optB88-vdW//rev-vdW-DF2 gives SiClF(ads) → SiF(ads) + Cl(ads) on CoSi2(110) with mixed Co/Si termination (remark: not checked against measurements) a reaction energy (each species adsorbed separately) of -0.25 eV.

rev-vdW-DF2 gives the surface reaction Al(C2H5)2Cl* → Al(C2H5)2* + Cl* over η2-CuAl(001) (Al/Cu termination, b < c < a setting) (remark: this method puts whole depositions too far uphill) a reaction energy (each species adsorbed separately) of 0.16 eV.

r2SCAN+rVV10//rev-vdW-DF2 predicts that the reaction of adsorbed ZrCl4 with adsorbed AlH3 to adsorbed AlH3Cl and adsorbed ZrCl3 on Al-terminated D0₂₃-ZrAl3(110) (remark: this method puts whole depositions too far uphill) has a reaction energy (each species adsorbed separately) of 0.89 eV.

RPBE//rev-vdW-DF2 gives the reaction Si3H8* → SiH3SiH2* + SiH3* on Ru/Si-terminated CsCl-type RuSi(110) precovered with 2.1 tmm per nm² (0.97 nm² cell, tmm: trimethylenemethane) (remark: not checked against measurements; an adsorbate has partly split; it may split as it lands; a bond is so stretched that an adsorbate may be little more than its pieces) a reaction energy (each species adsorbed separately) of -0.70 eV.